TlCl₂Br (Cm)
functional: PET-OMat-S+D3(BJ) (machine-learned potential)
remark: without LO-TO splitting
maximum zone-center phonon frequency (no LO-TO splitting): 230 cm-1

CoAlF₆ (R3̄)
functional: BLYP
density of electronic states g(E) within roughly 0.4 eV on either side of the Fermi level: 0.481 states/eV per atom
spin polarisation of the electronic states near the Fermi level: -98.84 %
maximum spin magnetic moment on a single atom: 3.135 Bohr magnetons

Ag₃Au₅Sn (Imm2)
functional: PET-OMAD-S (machine-learned potential)
compression modulus: 125 GPa

Ag₂Cu₅(112̄0) surface (R3̄m), 6.7 Å film
functional: r2SCAN+D3(BJ)-ATM
work function φ: 4.27 eV

Rh3NiGa2 (P4/mmm), Ge substituting for Ga, 1 in 8
functional: DFT-r2SCAN
density of electronic states g(E) within roughly 0.4 eV on either side of the Fermi level: 0.542 states/eV per atom
spin polarisation of the electronic states near the Fermi level: -50.14 %
net μ_spin per cell: 6.634 Bohr magnetons
maximum spin magnetic moment on a single atom: 0.992 Bohr magnetons

Pt₂AgZn₂, (100)-cut slab, about 7 Å thick (on the ordered crystal's own axes), with Pd for the outermost Pt
functional: DFT-HSE06
work function φ: 4.32 eV

KOsOBr₄, substitutional Sr on the K site in a sheet, 1 in 4
functional: DFT-r2SCAN
work function φ: 6.49 eV

Zn₂CrAl₃O₈ (R3̄m), neutral O self-interstitial, 28-atom cell
functional: PBEsol+DMFT
largest persistent d-electron local moment in the paramagnet: 2.922 Bohr magnetons
instantaneous d-shell moment (maximum over sites): 3.062 Bohr magnetons

BaLaAgS3 (C2/m), neutral Ag vacancy, 36-atom cell, from the pure elements
functional: DFT-PBEsol
formation enthalpy: 0.83 eV

In₅N₂PAs₂(112̄0) surface (R3m), 7.9 Å film
functional: DFT-r2SCAN
EA: 4.52 eV

AcFBrI (R3m), sheet, 1 layer
functional: HSE06+D3(BJ)
me*: 0.54 mₑ

ScTiN (Pnma), neutral N vacancy, 24-atom cell, from the pure elements
functional: r2SCAN+rVV10
formation enthalpy: 4.96 eV

α-SnO
functional: r2SCAN+D3(BJ)
remark: doubtful: the gap is so narrow that the bands may be crossed or inverted
calculated band gap: 0.05 eV
experiment: band gap = 0.7 eV (indirect, optical absorption)

Y3Ru2Zn (P4/mmm), (110) surface, 7.2 Å film
functional: DFT-PBEsol
work function φ: 3.77 eV

CsCdBr₃ (P6₃/mmc), neutral Cd vacancy defect, 30-atom cell, from the pure elements
functional: DFT-r2SCAN
formation enthalpy: 4.94 eV

Ba₃LaO₄(100) surface (I4/mmm), 5.4 Å film
functional: DFT-r2SCAN
density of electronic states g(E) within roughly 0.2 eV on either side of the Fermi level: 0.405 states/eV per atom

Fr₂AgInCl₆ (Fm3̄m)
functional: DFT (LDA)
calculated largest eigenvalue gap in the neighborhood of the Fermi level: 0.835 eV
calculated HOMO-LUMO energy gap ΔEHL: 0.835 eV

Hf₃Zr₃CoIn₂ (P6̄2m)
functional: MS2
density of electronic states g(E) within roughly 0.4 eV on either side of the Fermi level: 1.036 states/eV per atom

Co7Ni (Fm-3m), Ir substituting for Co (next to 12 Co), 3.57% Ir
functional: r2SCAN+rVV10
density of electronic states g(E) within roughly 0.4 eV on either side of the Fermi level: 0.857 states/eV per atom
spin polarisation of the electronic states near the Fermi level: -69.21 %
net μ_spin per cell: 53.93 Bohr magnetons
maximum spin magnetic moment on a single atom: 1.978 Bohr magnetons

Pt₂NiCu₃, (001)-cut slab, about 11 Å thick (on the ordered crystal's own axes), with Ru for the outermost Cu
functional: PBEsol+DMFT
calculated band gap: 0.00 eV

Pd8AgGa2 (C2/m), (110) surface, 11.4 Å film
functional: DFT (LDA)
work function φ: 4.87 eV

CaAu₁₀Cu₂ (P1̄)
functional: r2SCAN+SOC
density of electronic states g(E) within roughly 0.4 eV on either side of the Fermi level: 0.276 states/eV per atom

Ag4GeSb3Te8 (R-3m), neutral Ge-on-Te antisite (next to 3 Ag and 3 Sb), 32-atom cell
functional: DFT-r2SCAN
density of electronic states g(E) within roughly 0.4 eV on either side of the Fermi level: 0.332 states/eV per atom

Nb₅Mo₇Pt₂Al₂ (Pm), neutral Mo on the Al site (next to 7 Mo and 5 Nb), 32-atom cell
functional: r2SCAN+SOC
density of electronic states g(E) within roughly 0.4 eV on either side of the Fermi level: 0.828 states/eV per atom